Simulation summary

With r²SCAN+rVV10, we obtain for rhombohedral NiS(02-21) on orthorhombic KO(010) a shortest nearest-neighbor distance across the interface of 3.10 angstrom and an interface dipole of 2.78 eV. Calculations on orthorhombic NiGe(001) on rhombohedral Ni3Se2(11-20) with r²SCAN+rVV10 yield a shortest nearest-neighbor distance across the interface of 2.25 angstrom and a contact potential of 0.05 eV. Calculations on CsCl-type HoHg(110) on SiC(110) [F-43m] with r²SCAN+rVV10 yield a shortest nearest-neighbor distance across the interface of 2.29 angstrom and an interface dipole of -1.30 eV. With r²SCAN+rVV10, we obtain for TaN(10-10) [P-62m] on triclinic Ca2V2O7(001) a shortest nearest-neighbor distance across the interface of 1.93 angstrom and an interface dipole of -1.69 eV. Calculations on hexagonal Ru2B3(10-10) on tetragonal CdGeAs2(101) with r²SCAN+rVV10 yield a shortest nearest-neighbor distance across the interface of 2.04 angstrom and an interface dipole of 0.40 eV. With r²SCAN+rVV10, we obtain for L21 Co2FeAl(111) on orthorhombic TlF3(101) a shortest nearest-neighbor distance across the interface of 1.66 angstrom and an interface dipole of -2.56 eV. Calculations on Pm-3m TbZn(111) on R-3m Ba3V2O8(0001) with r²SCAN+rVV10 yield a shortest nearest-neighbor distance across the interface of 2.23 angstrom and an interface dipole of 1.97 eV. Calculations on rhombohedral NaTlO2(10-14) on cubic Si(111) with r²SCAN+rVV10 yield a shortest nearest-neighbor distance across the interface of 1.60 angstrom. Calculations on C15 YRh2(100) on tetragonal K2MgH4(001) with r²SCAN+rVV10 yield a shortest nearest-neighbor distance across the interface of 1.74 angstrom and an interface dipole of 3.90 eV. With r²SCAN+rVV10, we obtain for P6/mmm LaCu2(0001) on C2/c Ta2O5(100) a shortest nearest-neighbor distance across the interface of 2.33 angstrom and an interface dipole of -1.70 eV. With r²SCAN+rVV10, we obtain for hexagonal Ti2AlC(0001) on monoclinic AlNbO4(001) a shortest nearest-neighbor distance across the interface of 2.00 angstrom and an interface dipole of 1.13 eV. With r²SCAN+rVV10, we obtain for P63/mmc AuSn(0001) on F-43m SiGe(110) a shortest nearest-neighbor distance across the interface of 2.36 angstrom and an interface dipole of -0.76 eV. Calculations on cubic TiC(100) on rhombohedral InSe(0001) with r²SCAN+rVV10 yield a shortest nearest-neighbor distance across the interface of 3.15 angstrom and an interface dipole of 0.00 eV. Calculations on P21/m MoTe2(001) on R-3m YOF(01-12) with r²SCAN+rVV10 yield a shortest nearest-neighbor distance across the interface of 3.23 angstrom and an interface dipole of -0.05 eV. Calculations on cubic Sc3InN(110) on monoclinic HfS3(001) with r²SCAN+rVV10 yield a shortest nearest-neighbor distance across the interface of 2.53 angstrom and an interface dipole of -1.74 eV. With r²SCAN+rVV10, we obtain for rhombohedral LiPb(11-20) on cubic ErNiSb(110) a shortest nearest-neighbor distance across the interface of 2.73 angstrom and an interface dipole of 0.15 eV. Calculations on orthorhombic Co2Si(101) on hexagonal MnAs(10-10) with r²SCAN+rVV10 yield a shortest nearest-neighbor distance across the interface of 2.31 angstrom and a contact potential of 0.06 eV. With r²SCAN+rVV10, we obtain for hexagonal V2AlC(0001) on tetragonal BiOF(001) a shortest nearest-neighbor distance across the interface of 1.99 angstrom and an interface dipole of 0.98 eV. Calculations on cubic ZrIr3(110) on cubic La2O3(110) with r²SCAN+rVV10 yield a shortest nearest-neighbor distance across the interface of 2.07 angstrom and an interface dipole of 2.43 eV. With r²SCAN+rVV10, we obtain for Fm-3m Ir2P(100) on Fm-3m YN(100) a shortest nearest-neighbor distance across the interface of 2.27 angstrom and an interface dipole of 2.21 eV. Calculations on rutile IrO2(101) on orthorhombic Al4CO4(010) with r²SCAN+rVV10 yield a shortest nearest-neighbor distance across the interface of 1.77 angstrom and an interface dipole of 0.31 eV. With r²SCAN+rVV10, we obtain for orthorhombic Y3Ge4(001) on orthorhombic InPO4(011) a shortest nearest-neighbor distance across the interface of 2.16 angstrom and an interface dipole of -2.55 eV. Calculations on cubic NbN(100) on monoclinic NdSe2(100) with r²SCAN+rVV10 yield a shortest nearest-neighbor distance across the interface of 2.78 angstrom and an interface dipole of -1.17 eV. With r²SCAN+rVV10, we obtain for P63/mmc Ti2AlN(0001) on P-3m1 HfSe2(0001) a shortest nearest-neighbor distance across the interface of 2.48 angstrom and an interface dipole of -0.06 eV. With r²SCAN+rVV10, we obtain for cubic TiRu(100) on zircon-type HfSiO4(110) a shortest nearest-neighbor distance across the interface of 1.97 angstrom and an interface dipole of 0.01 eV. With r²SCAN+rVV10, we obtain for hexagonal TiB2(10-11) on tetragonal InPS4(100) a shortest nearest-neighbor distance across the interface of 1.84 angstrom and an interface dipole of -0.94 eV. Calculations on Fd-3m YRh2(110) on F-43m CdTe(110) with r²SCAN+rVV10 yield a shortest nearest-neighbor distance across the interface of 2.61 angstrom and an interface dipole of -0.24 eV. Calculations on cubic LuS(100) on orthorhombic AlGaN2(100) [wurtzite (11-20)] with r²SCAN+rVV10 yield a shortest nearest-neighbor distance across the interface of 2.33 angstrom and an interface dipole of -0.42 eV. With r²SCAN+rVV10, we obtain for chalcopyrite ZnSnSb2(100) on tetragonal CdZnTe2(001) [zincblende (100)], lattice match 3 a distance between the closest film and substrate atoms of 2.55 angstrom. With r²SCAN+rVV10, we obtain for P-3m1 PtSe2(0001) on Pm-3m Ca3PN(110) a shortest nearest-neighbor distance across the interface of 2.86 angstrom and an interface dipole of 2.77 eV. With r²SCAN+rVV10, we obtain for cubic HfN(100) on cubic Bi4Si3O12(100) a shortest nearest-neighbor distance across the interface of 1.95 angstrom and an interface dipole of -1.59 eV. Calculations on P63/mmc Co(10-10) on P4/nmm SrHCl(001) with r²SCAN+rVV10 yield a shortest nearest-neighbor distance across the interface of 2.35 angstrom and an interface dipole of 1.05 eV.